Computed values

RPBE//rev-vdW-DF2 gives splitting of N(CH₃)₂* into CH₃N* and CH₃* on Al-terminated γ-TiAl(110) (remark: not checked against measurements) a surface reaction energy ΔE, each adsorbate in its own cell of -0.35 eV.
rev-vdW-DF2 predicts that the reaction CH2CHO* + O* → CH2CO* + OH* on Mo(110) (remark: not checked against measurements) has a surface reaction energy ΔE, each adsorbate in its own cell of 0.84 eV.
optB88-vdW//r2SCAN+rVV10 gives the reaction Hf(NEtMe)4 → C12H31HfN4* + H* (by C-H scission; Hf(NEtMe)4 = tetrakis(ethylmethylamido)hafnium) at a full inhibitor layer of acetylacetone (enol) (bound by Hacac → C5H7O2* + ½ H2; 2.7 per nm²), less one molecule per cell, on Cu(111) (clean surface) (1.48 nm² periodic slab model) (remark: not checked against measurements; a product has no bond to the surface, and might desorb; the inhibitors move aside, over an unknown barrier) a reaction energy with the products still adsorbed, referenced to the separated reactants of -0.38 eV.
RPBE//r2SCAN+rVV10 predicts that the etch step Cl2(g) → Cl (held as an anion, near the surface but with no covalent bond to it) + Cl (on 3 Mo) (Cl2 breaking its Cl-Cl bond) on monolayer MoS2, with one top S in 16 missing (1.40 nm² cell) (remark: not checked against measurements) has a product energy relative to the separated reactants of -1.24 eV.
optB88-vdW//rev-vdW-DF2 predicts that the reaction CH3C(CH3)OH* → CH3C(CH3)O* + H* on Co(0001) (remark: not checked against measurements) has a surface reaction energy ΔE, each adsorbate in its own cell of -0.78 eV.
r2SCAN+rVV10//rev-vdW-DF2 gives the reaction Ru(tmm)(CO)3* → Ru(tmm)(CO)2* + CO* on Ru(0001) (tmm: trimethylenemethane) (remark: this method puts whole depositions too far uphill) a surface reaction energy ΔE, each adsorbate in its own cell of -0.80 eV.
optB88-vdW//rev-vdW-DF2 gives the elementary step Ti(NH₃)Cl₃* → Ti(NH₂)Cl₃* + H* at the N/Ti-terminated (100) surface of TiN (remark: this method puts whole depositions too far uphill) a surface reaction energy ΔE, each adsorbate in its own cell of -0.70 eV.
r2SCAN+rVV10//rev-vdW-DF2 predicts that H transfer from adsorbed CH₃CH₂CH₃ to the Mo/Si-terminated tetragonal MoSi₂(110) surface to give CH₃CH₂CH₂* and H* (remark: not checked against measurements) has a surface reaction energy ΔE, each adsorbate in its own cell of 0.39 eV.
RPBE//rev-vdW-DF2 gives AlHBr(a) → AlBr(a) + H(a) on the W(110) facet (remark: this method puts whole depositions too far uphill) a surface reaction energy ΔE, each adsorbate in its own cell of -0.17 eV.
optB88-vdW//rev-vdW-DF2 predicts that the surface reaction RhO(CH₂CHCHCH₂)_ads → RhO_ads + CH₂CHCHCH₂_ads over Rh(211) (remark: this method puts whole depositions too far uphill) has a surface reaction energy ΔE, each adsorbate in its own cell of -0.48 eV.
RPBE//rev-vdW-DF2 gives the reaction Ir(C2H4)(acac)* → Ir(acac)* + C2H4* on Ir(211) (acac: acetylacetonate) (remark: this method puts whole depositions too far uphill) a surface reaction energy ΔE, each adsorbate in its own cell of -0.50 eV.
rev-vdW-DF2//r2SCAN+rVV10 predicts that the etch step H(g) → H (on the site's own Si), with the surface's Ge-Si (the named bond) parted (the first reaction of H• near the Si-Ge back bond of (*Ge)(*Si)(*SiH)SiH; Ge in place of one of the site's Si neighbours) on (2×1)-reconstructed Si(100) carrying one H on every dimer atom (in-plane supercell area: 1.18 nm2) (remark: not checked against measurements) has a reaction energy relative to the separated reactants of -1.24 eV.
rev-vdW-DF2 predicts that HCO* → CO* + H* on the Si-terminated TaSi₂(101̄2) surface (remark: not checked against measurements) has a surface reaction energy ΔE, each adsorbate in its own cell of -0.15 eV.
rev-vdW-DF2//r2SCAN+rVV10 predicts that the reaction Hf(NMe2)4 → HfC8H24N4(H)* (in which the surface's O-H bond parts, with what it took from the surface in brackets; Hf(NMe2)4 = tetrakis(dimethylamido)hafnium) at a full inhibitor layer of hexamethyldisilazane (bound by SiMe3(NHSiMe3) + H* → SiC3H9* + SiC3H11N; 2.5 per nm²), less one molecule per cell, on amorphous HfO₂ surface bearing 6.7 OH groups per nm² (1.19 nm² periodic slab model) (remark: not checked against measurements; a product has no bond to the surface, and might desorb; one patch of a glass that a learned potential made) has a reaction energy with the products still adsorbed, referenced to the separated reactants of -0.83 eV.
r2SCAN on r2SCAN+rVV10 geometries predicts that the reaction Si-O + HF → Si-F + H-O of one molecule with one Si-O bond in SiO₂ (amorphous, densified) (single reaction site picked for a low TS: breaking bond 1.65 Å, first shell of attacked Si 4 O, first shell of leaving O 2 Si, angle at leaving atom 124°) (remark: the same calculation in r2SCAN+rVV10 missed its lab check on reaction energies; the glass is a bond-switching model) has a reaction energy relative to the gas-phase molecule and the pristine glass (negative = exothermic) of -0.91 eV.
r2SCAN+rVV10//rev-vdW-DF2 predicts that the elementary step cyclo[CH(SiI₃)CHCHCHCH]* → cyclo[CH(SiI₂)CHCHCHCH]* + I* on the Ni/Si-terminated NiSi(111) surface (remark: not checked against measurements) has a surface reaction energy ΔE, each adsorbate in its own cell of -1.67 eV.